At the DFT (r2SCAN) level, an O vacancy decorated with NH near the interface of amorphous HfO2 on amorphous In2O3 (0.0 Å deep in a-HfO2, measured from interface 1) (remark: one site in one model; the glass itself may hold the carrier; the passivant doesn't stay bonded at the defect; the defect moves or rebonds away from this site; includes a wider rearrangement of the stack; its depth differs with its charge; the same calculation in HSE06 missed its lab check) shows a transition level above valence band of amorphous In2O3 (+5/+3) of 0.84 eV.